InGaZnO4 (amorphous, quench rate = 3 K/ps), In atom (neighbours O at 2.13, 2.14, 2.15, 2.27 and 2.28 Å; H at 1.90 Å; nearest metal Ga at 3.12 Å; 1.9 Å from the defect) at interstitial H (charge -1; as H on metal; nearest metals In at 1.9 Å, Zn at 1.9 Å, Zn at 2.5 Å, In at 3.2 Å and In at 3.3 Å) by r2SCAN ΔSCF (remark: not checked against measurements; a learned potential made the glass; usually not the lowest form at this charge; includes a lasting rearrangement of the glass; without the cell's charged background, about 0.2 eV higher per unit of positive charge) => core-level In 3d binding-energy shift (relative to its element's mean in the defect-free film) -0.35 eV